| formula | space group | system | method | result | expt. |
|---|---|---|---|---|---|
| tetragonal MoRuSr<sub>2</sub>O<sub>8</sub> | I-4 | - | r²SCAN | magnetization M 0.00 μB/atom | - |
| La4Gd12Al16O47 | Pm | - | HSE | calculated fundamental gap including spin–orbit effects 2.74 eV | - |
| hexagonal LaSiC<sub>6</sub> | P6/mmm | orbitals: C La Si | r2SCAN+D4 | monolayer ionization potential 3.34 eV; vacuum level offset ΔE<sub>vac</sub> between the two sides of an isolated layer 0.00 eV; calculated bulk-to-monolayer band-gap widening 0.00 eV; areal magnetization of an isolated monolayer 0 μB per nm²; exfoliation energy (E<sub>exf</sub>) 25.7 meV/Å² | - |
| rhombohedral NaGeB<sub>3</sub> | R-3m | - | r2SCAN+rVV10 | mean atomic volume 12.2 Å³ per atom | - |
| B1 niobium carbide | - | - | r2SCAN+rVV10 | modulus of rigidity 218 GPa; E-modulus 532 GPa | shear modulus 200 GPa (cubic, 293 K), Young's modulus 580 GPa |
| cubic TaAg<sub>3</sub>Te<sub>4</sub> | P-43m | - | r2SCAN+rVV10 | magnetization M 0.00 μB/atom | - |
| orthorhombic GaVGe | Fdd2 | (110) surface | r²SCAN | specific surface energy 1.40 J/m2 | - |
| rhombohedral AsS<sub>3</sub> | R32 | - | r2SCAN+rVV10 | magnetization M 0.00 μB/atom | - |
| β-GaCo | - | (110) surface | r²SCAN | specific surface energy 1.60 J/m2 | - |
| monoclinic GaCo<sub>4</sub>GeAs<sub>2</sub> | Pm | - | r2SCAN+rVV10 | mean atomic volume 12.9 Å³ per atom | - |
| orthorhombic SnOsCo<sub>2</sub>Sc<sub>12</sub>Si<sub>2</sub> | Immm | - | r²SCAN | bulk modulus B 83 GPa | - |
| tetragonal gallium antimonate | I4<sub>1</sub>md | - | the study of doping limits (r2SCAN, against HSE06's band edges) | Fermi-level limit for hole doping, measured upward from the top of the valence band 1.69 eV; n-type doping limit below the CBM -0.73 eV | - |
| orthorhombic calcium tellurate | Pbcn | - | r²SCAN | bulk modulus B 95 GPa | - |
| cubic Ir<sub>8</sub>Fe<sub>4</sub>Li<sub>3</sub>Si | Pm-3m | - | r²SCAN | bulk modulus B 226 GPa | - |
| AgCu11Cd6Ge5PoTe24 | P1 | - | HSEsol | mean atomic volume 28.6 Å³ per atom | - |
| trigonal Pd<sub>2</sub>La<sub>2</sub>S | P-3m1 | neutral V<sub>S</sub> | r²SCAN | vacancy-induced change in total magnetic moment 0.56 μ_B | - |
| Ta3W2PdSb | I4/mmm | - | r²SCAN | bulk modulus B 158 GPa | - |
| orthorhombic IrNi<sub>9</sub>Ge<sub>2</sub> | Cmmm | - | r²SCAN | largest local moment 0.79 μ_B; μ<sub>0M</sub> 0.40 T; magnitude of the spin polarisation P at the Fermi energy 58 %; energy of the lowest non-ferromagnetic order relative to the ferromagnetic state 20 meV per magnetic atom | - |
| orthorhombic AlIn<sub>2</sub>As<sub>3</sub> | Pmn2<sub>1</sub> | - | r2SCAN+rVV10 | modulus of rigidity 33 GPa; E-modulus 85 GPa | - |
| trigonal Zr<sub>2</sub>HfInRb<sub>4</sub>SbO<sub>12</sub> | P3m1 | - | r²SCAN | volumetric mass density 6.22 g/cc; energy above the convex hull of competing phases 10 meV/atom | - |
| hexagonal V<sub>3</sub>CoN<sub>4</sub> | P6<sub>3</sub>/mmc | (20-21) surface | r²SCAN | specific surface energy 2.81 J/m2 | - |
| orthorhombic FrBO<sub>2</sub> | Pnma | - | r2SCAN+rVV10 | bulk modulus B 38 GPa | - |
| trigonal Ti<sub>4</sub>Au<sub>2</sub>N<sub>3</sub> | P-3m1 | - | r²SCAN | volumetric mass density 9.59 g/cc; E<sub>coh</sub> per atom 5.85 eV per atom; electronic density of states at the Fermi level N(E<sub>F</sub>) 0.26 per eV per atom | - |
| cubic NbGaBa<sub>2</sub>O<sub>6</sub> | Fm-3m | (110) surface | r²SCAN | specific surface energy 1.13 J/m2 | - |